Si, sulfur on a lattice site complexed with arsenic on a lattice site, charge +1, C3v symmetry | RPBE at r2SCAN's lattice | mean bond length d_S–Si from the defect S to its 3 nearest Si atoms (64-atom host supercell, 1×1×1 k-mesh) 2.290 Å
ferroelectric Pca2_1 Hf0.5Zr0.5O2(001) film sandwiched between Ta-terminated TaN(111) electrodes under short-circuit conditions, 8 cation planes thick, ordered alloy, rock-salt TaN strained to fit the film, abrupt single-domain model, polarization counted from cubic fluorite, with 1/2 O added for each outermost cation at its top interface, polarized away from the top interface | RPBE on r2SCAN+rVV10 geometries (remark: not checked against measurements; an electrode reconstructed; an electrode reconstructed in the reference capacitor) | top-interface n-type SBH change from its stoichiometric value -0.29 eV
bare RuAl(110) following chlorine adsorption, 16.0 × 10¹⁴ cm⁻² Cl added, reaction 1/2 Cl2(g) → Cl(surface), 1.00 nm² cell | r2SCAN+rVV10 (remark: this method missed its lab check; a rebuilt layer, which a real surface needn't reach; r2SCAN+rVV10's magnetism here may be an artefact) | interval-averaged reaction energy (coverage from 12.0/nm² to the current coverage) -1.54 eV
glassy La2O3, reaction La-O + CH3OH → La-OCH3 + H-O of one molecule with one La-O bond, lowest found in a search over such bonds | PBE0-D3(BJ) on r2SCAN+rVV10 geometries (remark: the same calculation in r2SCAN+rVV10 missed its lab check on reaction energies; a learned potential made the glass; the search is unsure in glasses with a metal; may be too high, as the bonds picked for it gave no value; the attacked bond doesn't fully break) | product-state energy with the free molecule plus empty glass as the zero of energy (negative = more stable) -1.05 eV
4H-polytype SiC, (000-1) surface with bilayer steps, remaining dangling bonds terminated by H, reaction SiH2Cl* + H* → SiH2* + HCl(g) (elimination from an adsorbed fragment; the group's Cl leaves with the other site's H, and its Si atom bonds to that site) at an atom of a step's edge and a top atom bonded to it (Si-SiH2Cl and C-H), 2.62 nm² cell | r2SCAN+rVV10 (remark: not checked against measurements) | reaction energy including product desorption 3.01 eV | reaction energy ΔE before by-product desorption, products adsorbed 2.70 eV | energy cost of desorbing the gaseous product from the surface 0.31 eV
interstitial H in amorphous Sn-Zn oxide (Sn:Zn = 1:1), 155-atom sample no. 1, Fermi level at the conduction band minimum, against ½H2 | DFT (r2SCAN) (remark: a learned potential made the glass; not checked against measurements; includes a lasting rearrangement of the glass) | lowest formation energy over all sites for a hydroxyl next to two trapped electrons at charge -1 -0.27 eV
Ta (Im-3m), Hf on Ta's site at the ⟨100⟩ edge dislocation, Burgers vector ⟨100⟩, line along ⟨011⟩, glide plane (011), one defect per 9.3 Å of line | RPBE on PBEsol geometries (remark: the same calculation in r2SCAN missed its lab check) | binding energy to the dislocation (positive = attractive) 1.04 eV
C_O-H complex near the a-SiO2/a-InGaZnO4 interface, 6.7 Å into the amorphous InGaZnO4 from interface 2 | DFT (r2SCAN) (remark: one site in one model; one charge is only metastable; the glass itself may hold the carrier; the passivant doesn't stay bonded at the defect; includes a wider rearrangement of the stack; an unsure charge correction; the same calculation in HSE06 missed its lab check) | Et − Ev (+5/+4), a-InGaZnO4 2.07 eV
InGaZnO4 in a low-density amorphous state at 4.75 g/cm³, O atom (bonded to 2 Ga and 1 Zn; 1.80 Å from the defect) at an O vacancy (charge +2; the missing O was bonded to 2 Ga and 2 Zn; nearest metals Ga at 1.7 Å, Zn at 2.1 Å, Ga at 2.5 Å, Zn at 2.7 Å and Ga at 3.1 Å) | DFT (r2SCAN) (remark: such values missed their lab check; a learned potential made the glass; includes a lasting rearrangement of the glass) | ¹⁷O quadrupolar coupling constant C_Q 4.67 MHz | electric field gradient asymmetry parameter 0.84
antipolar orthorhombic (Pbca) HfO2 with La on 6.25% of the cation sites and compensating vacancies on 1.56% of the O sites, clamped to the polar phase's (111) plane at -3% biaxial strain, in its own lowest orientation, one quasi-random Hf30La2O63 cell | r2SCAN+rVV10 (remark: not checked against measurements) | shortest cell edge in the pseudocubic setting 4.962 Å | intermediate axis length of the pseudocubic unit cell 5.031 Å | max(apc, bpc, cpc) 5.198 Å
outward diffusion of H at the W(100) surface, 1.2 H atoms/nm², from its most stable site 2.15 to 4.3 Å deep to that up to 2.15 Å deep | RPBE on rescaled rev-vdW-DF2 geometries (remark: the same calculation in rev-vdW-DF2 missed its lab check) | overall energy barrier without zero-point correction 0.34 eV
low-cristobalite SiO2(101) with 4.9 single silanol groups per square nanometre, reaction O-H* + VCl4 → O-VCl3* + HCl (first ligand exchange), 1.63 nm² cell | r2SCAN+rVV10 | Bader charge on the reacting O atom in the transition state -1.39 e | Bader charge on the reacting H atom in the transition state 0.58 e | Bader charge on the reacting V atom in the transition state 1.92 e | Bader charge on the reacting Cl atom in the transition state -0.65 e
the gas-phase ligand exchange GeH4 + Al(N(CH3)2)3 → GeH3N(CH3)2 + AlH(N(CH3)2)2 | r2SCAN-D4//ωB97X-D3(BJ) (remark: not checked against measurements; the saddle lies below the separated products) | activation enthalpy ΔH‡ at 298 K for the singlet pathway from isolated reactants 43.9 kJ/mol
θ_O = 0.5 ML on Mo(110), threefold hollow sites, (2×1), band of the in-plane vibration of H bonded to three Mo (the lower in wavenumber of 2 such; 2 modes per cell) at the reacting site after the step H2 → H* + H* (H2 dissociates at a bond to H), 1.1 nm² cell | DFT (PBEsol) (remark: such values missed their lab check in r2SCAN+rVV10; the product may have lower forms) | ω_harm (intensity-weighted mean) 733 1/cm
gaseous Ru(allyl)I(CO)2, name: (allyl)dicarbonyliodoruthenium | binary-encounter-Bethe (BEB) theory on G0W0 levels//ωB97X-D3(BJ) (remark: not checked against measurements) | total electron-impact ionization cross section at 70 eV 25.4 Å² | total electron-impact ionization cross section at 100 eV 24.6 Å² | total electron-impact ionization cross section at 200 eV 19.5 Å² | total electron-impact ionization cross section at 500 eV 11.5 Å² | total electron-impact ionization cross section at 1000 eV 7.00 Å²
reaction Al(N(CH3)2)(hfac)* → Al(hfac)* + N(CH3)2* on Al/Cu-terminated θ-CuAl2(101), hfac: hexafluoroacetylacetonate | optB88-vdW//rev-vdW-DF2 (remark: this method puts whole depositions too far uphill) | ΔrE for separately adsorbed species 0.69 eV
amorphous InGaZnO_x (In/Ga/Zn molar ratio 5/1/3), Zn atom (bonded to 4 O; 2.63 Å from the defect) at interstitial H (charge -1; as H on metal; nearest metals In at 2.0 Å, In at 2.0 Å, Zn at 2.6 Å, Zn at 3.0 Å and Ga at 3.2 Å) | DFT (r2SCAN) (remark: not checked against measurements; a learned potential made the glass; usually not the lowest form at this charge; without the cell's charged background, about 0.2 eV higher per unit of positive charge; with the core hole its sign may differ) | initial-state ΔBE(Zn 1s) vs. the Zn mean in the defect-free film 0.23 eV | defect-induced initial-state shift in the Zn 1s binding energy of the same atom -0.04 eV
glassy TiSi2O6, one Ne atom, at one cell's bottleneck, in a ring of 2 Ti, 4 Si and 6 O atoms, centred 1.91 Å from the nearest atom of the undisturbed glass, closest contact Ne to O 2.45 Å | PBE0-D3(BJ) on r2SCAN+rVV10 geometries (remark: not checked against measurements; a learned potential made the glass) | Ea for permeation (highest transition state on the easiest route through the glass vs. the free gas) 0.49 eV
amorphous InGaZnO_x (In/Ga/Zn molar ratio 3/1/1), O atom (bonded to 2 In, 1 Ga and 1 Zn; 3.56 Å from the defect) at an O vacancy with one H 2.8 Å away (charge -1; as H on metal; the missing O was bonded to 3 In; the metals nearest to the vacant site are In at 1.6 Å, In at 1.8 Å, In at 2.3 Å, In at 3.2 Å and Ga at 3.6 Å) | DFT (r2SCAN) (remark: not checked against measurements; a learned potential made the glass; it may ionize in a larger cell; metals trap two of the electrons, and in HSE06 such forms are almost never as stable as charge +1; without the cell's charged background, about 0.2 eV higher per unit of positive charge; with the core hole its sign may differ) | initial-state ΔBE(O 1s) vs. the O mean in the defect-free film 0.27 eV | defect-induced initial-state shift in the O 1s binding energy of the same atom -0.16 eV
NiSi (Pnma), Ge-O pair (Ge on Si's site and O off-centre on a vacant Ni site), MnP type structure, 96-site supercell | DFT (r2SCAN) (remark: not checked against measurements; may include binding to the vacancy beside O) | maximum binding energy among the configurations examined (attraction positive) 0.277 eV
amorphous In-Ga-O with In:Ga = 1:5, Ga atom (bonded to 5 O; 2.48 Å from the defect) at interstitial H (charge +1; as a hydroxyl; nearest metals Ga at 2.5 Å, Ga at 2.6 Å, In at 2.8 Å, Ga at 2.8 Å and Ga at 2.8 Å) | DFT (r2SCAN) (remark: such values missed their lab check; a learned potential made the glass; includes a lasting rearrangement of the glass) | ⁷¹Ga quadrupole coupling C_Q (eQV_zz/h) -14.8 MHz | electric field gradient asymmetry parameter 0.77
Ni3Si (Pm-3m), interstitial iron diffusion | RPBE on r2SCAN geometries (remark: not checked against measurements) | migration barrier within the (001) plane 0.36 eV | barrier to long-range 3D migration 1.15 eV | solution energy at the highest saddle point, relative to bulk Fe 3.98 eV | energy of the true interstitial relative to the lowest-energy configuration, in which it occupies a host site 0.21 eV | migration barrier for purely interstitial diffusion, without occupying a host lattice site 0.88 eV
C on Si's site near the interface of nitrided SiO2 on the polar faces of 4H-SiC, 1.1 Å into the 4H-SiC from interface 2, the C face, (000-1), of 4H-SiC against nitrided SiO2, at a site bonded to 2 C + 2 N | hybrid DFT (HSE06) (remark: one site in one model) | net spin polarization N↑ − N↓ in charge state -1 1 μB | C–C bond length, the shortest bond of the C atom, in charge state -1 1.420 Å | IAO charge of the C atom, charge state -1 0.26 e | highest Hirshfeld atomic spin density, on C, q = -1 0.55 μB
reaction H2* + F* → HF* + H* on Al-terminated D023-ZrAl3(110) | harmonic transition-state theory on r2SCAN+rVV10//rev-vdW-DF2 (remark: the same calculation in rev-vdW-DF2 missed its lab check on barriers; no saddle was found on the path) | 200 °C forward rate constant per site at unit coverages, log10(k/s⁻¹) -6.0 | 300 °C forward rate constant per site at unit coverages, log10(k/s⁻¹) -3.0 | 400 °C forward rate constant per site at unit coverages, log10(k/s⁻¹) -0.8 | log10 kb (s⁻¹ per site, unit coverages) at 300 °C 12.0
S_O near the a-HfO2/monolayer MoS2 interface, 1.2 Å into the amorphous HfO2 from interface 1, at a site bonded to 3 Hf | TASK (remark: one site in one model; includes a wider rearrangement of the stack; not converged with the cell's size; the same calculation in HSE06 missed its lab check) | defect effective U parameter centered on charge state +5 0.10 eV | defect effective U parameter centered on charge state +4 1.56 eV | defect effective U parameter centered on charge state +3 -1.71 eV | defect effective U parameter centered on charge state +2 0.74 eV
interstitial H near the interface of non-crystalline SiO2 on β-Ga2O3(010), 1.6 Å into the amorphous SiO2 from interface 2, bonded to 1 O at charge +1, bonded to 1 Ga at charge -1 | hybrid DFT (HSE06) (remark: one site in one model; the H stays a proton, with its electrons on the stack's own atoms; this method missed its lab check) | isotropic 69Ga hyperfine splitting constant of the atom bearing the most spin density, in the 0 charge state 3280.0 MHz
P63mc phase of ZnO incorporating 2.6×10²¹ V atoms per cm³ in place of 6.25% of its Zn atoms, periodic array of neutral dopants, at the undoped r2SCAN lattice, no spin-orbit coupling | HSE06 on r2SCAN geometries (remark: not checked against measurements; unreliable, as the coarse k-mesh may polarize the carriers falsely) | exchange splitting of the valence band maximum (minority minus majority spin) 0.016 eV | minority-spin CBM minus majority-spin CBM 0.138 eV
dissociation of adsorbed CH3CH2OH into adsorbed CH3CHOH and H on Cl-precovered Ir(111) (7.8 Cl atoms per nm²), 1.03 nm² cell | harmonic transition-state theory on rev-vdW-DF2 (remark: this method missed its lab check on clean surfaces' barriers; the search may have missed a lower arrangement of the layer; the barrier may be too low, as DFT didn't follow the whole path) | log10 kb (s⁻¹ per site, unit coverages) at 300 °C 12.0 | log10(reaction probability per collision from the gas) at 300 °C, site blocking by the layer ignored -6.6
O vacancy near the interface of HfO2/SiO2 on the Si(001) substrate, 0.3 Å into the Si from interface 1, the upper (001) face of Si against SiO2, total charge 0, reaction: Si-Si + H2O → Si-OH + H-Si | HSE06 + transition-state theory with a kT/h prefactor (remark: one path at one site in one model; the molecule starts bonded to another atom; not checked against measurements) | log10 of the forward rate constant (s⁻¹) from the ZPE-corrected barrier at 125 °C -27.0 | log10 of the forward rate constant (s⁻¹) from the ZPE-corrected barrier at 400 °C -10.4
polar orthorhombic (Pca21) ZrO2 with Zn on 3.12% of the cation sites and compensating vacancies on 1.56% of the O sites, (111) film at 0% biaxial strain, one quasi-random Zr31ZnO63 cell, uniform polarization reversal through the tetragonal structure | HSE06 on r2SCAN+rVV10 geometries (remark: not checked against measurements) | transition-state energy for polarization switching, relative to the initial polar state 28.9 meV per formula unit
amorphous Ga-Zn-O with Ga:Zn = 5:1, Ga atom (bonded to 5 O; to 4 O without the defect; 2.27 Å from the defect) at interstitial H (charge -1; as a hydroxyl; nearest metals Ga at 2.3 Å, Zn at 2.4 Å, Ga at 2.6 Å, Ga at 3.1 Å and Zn at 3.2 Å) | HSE06 on r2SCAN geometries (remark: such values missed their lab check; a learned potential made the glass; metals trap two of the electrons) | ⁷¹Ga quadrupole coupling C_Q (eQV_zz/h) 9.3 MHz
Ru at the Ir(111)/N-terminated wurtzite AlN(000-1) coincidence interface, one solute atom per 0.77 nm², matched at 4:3 surface cells, rotated by 30°, AlN strained by 1% and 1% | RPBE (remark: the same calculation in r2SCAN missed its lab check; an idealized interface, with no sites tried inside the AlN; the fracture surfaces are metastable; includes a transfer of charge that parted faces wouldn't have) | free-surface minus interface segregation energy per solute atom (Rice-Wang, negative = embrittling), with the solute on the AlN fracture surface 0.51 eV